First-principles data

Within transition-state theory with Eckart tunneling on r2SCAN-D4//ωB97X-D3(BJ), the gas-phase protolysis TiBr4 + H2O2 → Ti(OOH)Br3 + HBr (remark: the same calculation in ωB97M-V missed its lab check on rates) is found to have a log10(k<sub>∞</sub>/cm³ molecule⁻¹ s⁻¹) at 100 °C of -14.4, a log10(k<sub>∞</sub>/cm³ molecule⁻¹ s⁻¹) at 200 °C of -14.4, a log10(k<sub>∞</sub>/cm³ molecule⁻¹ s⁻¹) at 300 °C of -14.3 and a log10(k<sub>∞</sub>/cm³ molecule⁻¹ s⁻¹) at 400 °C of -14.2.

A free-standing (100) slab, 1.84 nm thick, of Co-Al compound CoAl (space group Pm-3m) (13 atomic layers thick, Al-terminated top and bottom, current in the [011] direction at 300 K) was studied in RPBE on rescaled PBEsol geometries (remark: not checked against measurements), where its ballistic electrical conductance per unit transverse length equals 12.0 G₀/nm, its area-normalized ballistic conductance equals 0.496 ×10¹⁵ S/m², its ballistic G/A as a fraction of the bulk value equals 1.18, its conductivity normalised by its bulk value at the same constant τ equals 1.18 and its ratio of majority-spin to total ballistic conductance equals 75 %.

Within optB88-vdW//rev-vdW-DF2, the AlBr/Mo(321) adsorption system (remark: the same calculation in rev-vdW-DF2 missed its lab check; some starts fell apart, so it may be short-lived) is found to have a chemisorption or physisorption energy (negative if bound) of -3.66 eV and a formation energy referenced to solid Al and gas-phase HBr and H<sub>2</sub> of -3.46 eV.

An O atom (neighbours Ga at 1.88 Å (which has 4 O), Zn at 2.02 Å (3 O), Zn at 2.06 Å (5 O), In at 2.34 Å (3 O); 2.62 Å from the defect) at an O vacancy (charge 0; the missing O was bonded to 1 In, 1 Ga and 1 Zn; nearest metals In at 1.6 Å, Ga at 1.6 Å, Zn at 2.7 Å, Zn at 3.1 Å and Ga at 3.4 Å) in amorphous InGaZnO4 was studied in r2SCAN with a full core hole (remark: such values missed their lab check; a learned potential made the glass), where its chemical shift of the O K absorption edge onset vs. the same atom with the defect absent equals 0.31 eV and its O K-edge NEXAFS centroid shift referenced to the same atom without the defect equals -0.26 eV.

Within r2SCAN, a C dangling bond (backed by three Si) near the interface of Al2O3 on 4H-SiC(0001) (1.0 Å into the 4H-SiC from interface 2, the C face, (000-1), of 4H-SiC against Al2O3, total charge +1, reaction: among the atoms of C-H + H in a bond of the channel, a step that breaks C-Si, C-H and Si-H and forms C-H, C-Si and O-Al) (remark: one path at one site in one model; a more direct path may be much lower; the same calculation in HSE06 missed its lab check) is found to have an energy of the transition state relative to the neutral dangling bond alone, H2 in the gas and a hole at the valence edge of 4H-SiC of -0.52 eV.

Within r2SCAN, ZnO (P63mc) at a doping level of 2.6×10²¹ cm⁻³ (6.25% substitution of Zn by Mo) (periodically doped with neutral impurities, r2SCAN cell parameters from before doping) (remark: not checked against measurements) is found to have a Δ<sub>SOC</sub>(E<sub>F</sub> − E<sub>C</sub>) for the undoped host with rigid bands at the same electron concentration n of 0.000 eV.

One Ne atom in glassy SiO<sub>2</sub> was studied in r2SCAN on r2SCAN+rVV10 geometries (remark: not checked against measurements; a learned potential made the glass), where its solution energy at the most stable site (relative to the free gas, negative if bound, median of 5 cells) equals -0.06 eV.

fluorine substituting for oxygen in amorphous indium gallium zinc oxide (In:Ga:Zn = 1:3:6) (E<sub>F</sub> = E<sub>C</sub>, relative to ½F<sub>2</sub> and ½O<sub>2</sub>, O site with neighbors Ga (1.87 Å), Ga (1.92 Å), Zn (2.02 Å) and In (2.42 Å) in the pristine host) was studied in DD-PBE0 (remark: a learned potential made the glass; not checked against measurements; one site in one model; may include the glass's own relaxation; the ion has left its site, so it's more like an interstitial near a neutral vacancy), where its defect formation energy, q = -1 equals 0.20 eV.